Pt$_{6}$SbSc [P4/mmm] by r²SCAN → net magnetic moment μ 0.00 μB/atom
Ag4MnIr3(SO4)8 [P-1] by r2SCANh (remark: the magnetic order is undecided) → net magnetic moment μ 0.08 μB/atom
Mo$_{3}$Si$_{4}$Y$_{2}$ [P2$_{1}$/c] by LDA → net magnetic moment μ 0.00 μB/atom
CoCuSn$_{2}$Zr$_{2}$ [I$\bar{4}$2d] by r²SCAN → net magnetic moment μ 0.00 μB/atom
Cs$_{2}$Se$_{2}$Zn [Ibam] by HSE06 → net magnetic moment μ 0.00 μB/atom
GaMo$_{4}$Se$_{4}$Te$_{4}$ [F$\bar{4}$3m] by r²SCAN (remark: the magnetic order is undecided) → net magnetic moment μ 0.08 μB/atom
Ag$_{16}$B$_{8}$Ga$_{7}$S$_{32}$Y [I$\bar{4}$] by r2SCANh → net magnetic moment μ 0.00 μB/atom
CrLi$_{3}$O$_{6}$V$_{2}$ [C2/m] by r²SCAN → net magnetic moment μ 0.00 μB/atom
NaNbS$_{2}$ [P6$_{3}$/mmc] by r2SCAN+rVV10 → net magnetic moment μ 0.00 μB/atom
Ho$_{2}$I$_{2}$Se [R$\bar{3}$m] by r2SCAN+D4 (remark: 4f moments left out) → net magnetic moment μ 0.00 μB/atom
rock-salt lanthanum phosphide [Fm$\bar{3}$m] by r2SCAN+rVV10 → net magnetic moment μ 0.00 μB/atom
Er3CuGa2Al3 [P-62m] by r²SCAN (remark: 4f moments left out) → net magnetic moment μ 0.00 μB/atom
AsCr$_{4}$O$_{32}$P$_{8}$Sn$_{3}$ [Cm] by r2SCAN+U (remark: the magnetic order is undecided) → net magnetic moment μ 0.31 μB/atom
HfN$_{6}$Nb$_{3}$ [P2$_{1}$/m] by r²SCAN → net magnetic moment μ 0.00 μB/atom
CsCu$_{2}$Se$_{4}$Ta [Ama2] by r2SCAN+rVV10 → net magnetic moment μ 0.00 μB/atom
Ba6Ga2O [P21/c] by r²SCAN (remark: the magnetic order is undecided) → net magnetic moment μ 0.12 μB/atom
Ca$_{6}$Pt$_{5}$ [C2/m] by r²SCAN → net magnetic moment μ 0.00 μB/atom
Bi$_{8}$O$_{28}$Ta$_{4}$TmY$_{3}$ [P2/m] by r²SCAN (remark: 4f moments left out) → net magnetic moment μ 0.00 μB/atom
SScSe$_{2}$ [P2$_{1}$/m] by r2SCAN+rVV10 → net magnetic moment μ 0.00 μB/atom
PbAuO2 [P-1] by vdW-DF-cx → net magnetic moment μ 0.00 μB/atom
GaSn2Sb [I-42d] by r2SCAN+rVV10 → net magnetic moment μ 0.00 μB/atom
LaLi$_{4}$Pd$_{2}$ [P4$_{2}$/mnm] by r²SCAN → net magnetic moment μ 0.00 μB/atom
DyZnSn [P63/mmc] by r²SCAN (remark: 4f moments left out) → net magnetic moment μ 0.00 μB/atom
ordered Mg$_{0.25}$Zn$_{0.75}$S [P$\bar{4}$3m] by r²SCAN → net magnetic moment μ 0.00 μB/atom
Ca$_{8}$Fe$_{8}$La$_{8}$O$_{48}$RuSn$_{7}$ [P1] by r2SCAN+U (remark: the magnetic order is undecided) → net magnetic moment μ 0.03 μB/atom
LiNdO$_{6}$Ti$_{2}$ [Pmc2$_{1}$] by r²SCAN (remark: 4f moments left out) → net magnetic moment μ 0.00 μB/atom
GaN$_{2}$Ti$_{3}$ [P6$_{3}$/mmc] by OFR2 → net magnetic moment μ 0.00 μB/atom
ordered BeSnAs$_{0.5}$P$_{1.5}$ [C2] by HSE06 → net magnetic moment μ 0.00 μB/atom
Fe$_{2}$RbSe$_{3}$ [Cmcm] by r²SCAN → net magnetic moment μ 0.00 μB/atom
Na$_{2}$PtSe$_{2}$ [Cmc2$_{1}$] by HSE06+D3 → net magnetic moment μ 0.00 μB/atom
Fe$_{5}$Ga$_{4}$Tc [Pmmm] by r²SCAN → net magnetic moment μ 0.00 μB/atom
Ba3B2N4 [P212121] by r2SCAN+rVV10 → net magnetic moment μ 0.00 μB/atom